HSE06 hybrid DFT run on lithium manganese gallium oxide Li₂Mn₃GaO₈ (C2/m) finished: theoretical least direct gap = 2.63 eV
GW (G₀W₀@r2SCAN) run on Tl2Au2P2Se6 (C2/m) finished: theoretical least direct gap = 2.01 eV, quasiparticle weight at valence top = 0.76, quasiparticle weight at conduction bottom = 0.78, theoretical band gap with spin-orbit coupling = 1.88 eV, theoretical least direct gap with spin-orbit coupling = 1.97 eV